Calculated properties

With r2SCAN+rVV10, we obtain for one Xe atom in a-GeS2 (remark: not checked against measurements; a learned potential made the glass; in some cells the barrier is only a lower bound for its path, or the top is approximate, as no saddle converged) a median permeation barrier over 5 cells (highest point on the lowest-barrier path through the glass, relative to the free gas) of 0.90 eV, a median ZPE-corrected permeation barrier over 5 cells, from the free gas to the highest point of the easiest path through the amorphous network of 0.91 eV, a 5-cell median of the bottleneck energy on the easiest diffusion path through the glass, relative to the most stable site of 1.07 eV and a median ZPE-corrected diffusion barrier over 5 cells, from the most stable site to the highest point of the easiest path through the amorphous network of 1.07 eV.
Calculations on Ir(EtCp)(CO)2 adsorbed on Ir(111) precovered with 5.6 NH per nm² (1.61 nm² cell) with rev-vdW-DF2 (remark: the layer rearranges into a higher form than its reference, and a lower one may exist; an adsorbate's ring lies on the surface, and has nearly left its metal; the layer has a lower arrangement that the search missed; the search may have missed a lower arrangement of the layer) yield a minimum Ir-Ir bond length between adsorbate and surface of 2.59 angstrom, a smallest bond length between C of the adsorbate and Ir of the surface of 1.98 angstrom, a d_max(C-C) within the adsorbate of 1.54 angstrom, a longest intra-adsorbate Ir-C bond length of 2.14 angstrom and a longest intra-adsorbate C-O bond length of 1.20 angstrom.
Calculations on an added Cl atom (bonded to 2 Zn at 2.22 to 2.33 Å and 1 In at 2.61 Å; 0.7 Å into the amorphous InGaZnO4 from the interface) at an O vacancy with added 2 Cl (charge 0; 1.9 Å into the amorphous InGaZnO4 from the interface) in a stack of amorphous SiO2 on amorphous InGaZnO4 (model 2) with PBEsol ΔSCF on HSE06 geometries (remark: atoms' shifts narrowly missed their lab check; one small model of the interface; includes a wider rearrangement of the stack) yield a Cl 2p3/2 photoelectron binding energy Eb (from the a-InGaZnO4 valence-band top, scale anchored to one experimental line) of 198.46 eV.
With HSE06 hybrid DFT, we obtain for Al_In defect near the interface between amorphous Al2O3 and the amorphous In3GaZn2O8 beneath it (a-In3GaZn2O8 side, 2.3 Å from interface 1, site with 5 O nearest neighbors) (remark: one site in one model; a metastable level; involves a charge at which the stack's own anions bond to each other; this method missed its lab check; includes rebonding) a ΔQ = (Σ mi ΔR_i²)^½ between charge states +2 and +1 of 10.8 amu^½ Å.
With DD-RSH-CAM, we obtain for W on In's site in InAl3As4 [P-43m] (an ordered alloy) a maximum stable charge state of 1 e and a lower end of the stable charge-state range of -1 e.
Calculations on the reactant complex of the gas-phase ligand exchange Rh(hfac)(CO)2 + AlH(CH3)2 → RhH(CO)2 + Al(hfac)(CH3)2 (singlet; hfac: hexafluoroacetylacetonate) with ωB97X-D3(BJ) yield an entropy change from the isolated reactants at 298 K and 1 bar of -185.3 J/(mol K), a Rh–Al distance for the extra bond between the two reactants of 2.47 angstrom, a Rh–Al Mayer BO (additional inter-reactant bond) of 0.49, a Rh–C distance for the extra bond between the two reactants of 2.08 angstrom, a Rh–C Mayer BO (additional inter-reactant bond) of 0.93 and a Hirshfeld fragment charge (first reactant) of 0.13 e.
Calculations on the first Si-N cleavage intermediate (silicon nitride cluster model Si(NHSiH3)F2-NHSiH3, etching species H2PO4⁻, aqueous) (3 further explicit waters, etchant at 1 mol/L, associative path; at this point: adduct) with ωB97M-V/SMD//B3LYP-D4 yield a Si–N(leaving group) Wiberg bond index of 0.72, an IAO partial charge of the central Si of 1.85 e, a leaving N atom charge (IAO) of -1.17 e and a bond order (Wiberg) of the new Si–O linkage of 0.59.
Calculations on NiCl_ads → Ni_ads + Cl_ads on Ni2Al3(10-11), Al-terminated with harmonic transition-state theory on rev-vdW-DF2 (remark: this method missed its lab check on barriers) yield a decadic logarithm of the forward rate coefficient in s⁻¹ at 200 °C of 9.1, a decadic logarithm of the forward rate coefficient in s⁻¹ at 300 °C of 9.7, a decadic logarithm of the forward rate coefficient in s⁻¹ at 400 °C of 10.1 and a log10 of the reverse reaction rate per site in s⁻¹ at unit coverages and 300 °C of 10.8.
With HSE06 on r2SCAN geometries, we obtain for interstitial H at the Ga core of the Lomer edge dislocation in GaP [F-43m] (Burgers vector 1/2⟨110⟩, line along ⟨110⟩, glide plane (001), core structure: 5/7 ring, one defect per 15.4 Å of line) (remark: the same calculation in r2SCAN missed its lab check in Si; includes the potential of a charged line, which depends on the cell; the crystal between the cell's cores is strongly sheared) a binding energy to the dislocation in charge state +1 (positive = attractive) of 1.70 eV.
With LAK on r2SCAN geometries, we obtain for a Zn atom (bonded to 4 O; 3.32 Å from the defect) at interstitial H (charge -1; as H on metal; nearest metals Zn at 1.9 Å, In at 1.9 Å, Zn at 2.2 Å, Zn at 2.5 Å and Zn at 3.2 Å) in amorphous In-Ga-Zn oxide (In:Ga:Zn = 1:1:4) (remark: such values missed their lab check; a learned potential made the glass; usually not the lowest form at this charge; includes a lasting rearrangement of the glass) a ⁶⁷Zn C_Q of 13.6 MHz.
With rev-vdW-DF2, we obtain for SiHI3 on Co/Si-terminated CoSi2(110) (remark: this method missed its lab check on binding energies; some starts fell apart, so it may be short-lived) a harmonic free energy of adsorption at 10 Pa and 200 °C of 0.26 eV, a harmonic free energy of adsorption at 10 Pa and 300 °C of 0.53 eV and a harmonic free energy of adsorption at 10 Pa and 400 °C of 0.80 eV.
Calculations on a Bi dopant on a Ca site in cubic calcium fluoride with r2SCAN meta-GGA yield a nearest-neighbour distance dNN of Bi (neighbour: F), charge +3 of 2.13 angstrom, a displacement of Bi from the lattice site in charge state +3 of 0.01 angstrom, a nearest-neighbour distance dNN of Bi (neighbour: F), charge +2 of 2.24 angstrom, a displacement of Bi from the lattice site in charge state +2 of 0.00 angstrom, a nearest-neighbour distance dNN of Bi (neighbour: F), charge -2 of 2.29 angstrom and a displacement of Bi from the lattice site in charge state -2 of 0.75 angstrom.
With r2SCAN+rVV10, we obtain for the reaction O-H* + O-Sb(OEt)2* → (O)2Sb(OEt)* + EtOH (later ligand exchange; following O-H* + Sb(OEt)3 → O-Sb(OEt)2* + EtOH; the grafted Sb is bonded to one O of the surface) on amorphous SiO2 with 4.1 OH per nm² (1.45 nm² cell) (remark: this method missed its lab check on barriers; one patch of a glass that a learned potential made) a forward reaction barrier, Ea,fwd of 0.66 eV, a reverse barrier from the adsorbed products of 0.08 eV and an overall activation energy, largest rise from any state to a later one, with desorption included of 0.82 eV.
With r2SCAN meta-GGA, we obtain for Hf on Ge's site next to N on O's site in alpha-quartz GeO2 [P3121] (in its lowest form at each charge) (remark: the pair may not be bound; not checked against measurements) a charge-state -1 relaxation volume, Fermi level pinned to the valence band edge of 18.1 Å3, a relaxation volume for q = -1, EF at the CBM of 11.4 Å3, a rate of change of the formation energy with equibiaxial tensile strain in (001), charge -1, Fermi level at the top of the valence band of -72 meV/%, a dE_f/dε for uniaxial stress ∥ [100] (ε > 0 in tension, q = -1, EF = E_VBM, min. over orientations) of -54 meV/% and a max. dE_f/dε over orientations (uniaxial stress ∥ [100], tensile ε > 0, q = -1, EF = E_VBM) of 12 meV/%.
With RPBE on r2SCAN geometries, we obtain for substitutional boron on an tantalum site in a-Ta40W35Si25 (site-averaged) (remark: not checked against measurements; a learned potential made the glass; only 1 site gave a value; sites were chosen for an easy hop of the host's atom) a migration barrier into a neighboring Ta vacancy of 0.63 eV.
Calculations on gaseous PCl2(SMe) (name: dichloro(methanethiolato)phosphine) with binary-encounter-Bethe (BEB) theory on G0W0 levels//ωB97X-D3(BJ) (remark: this method missed its lab check) yield a peak electron-impact TICS of 17.3 Å².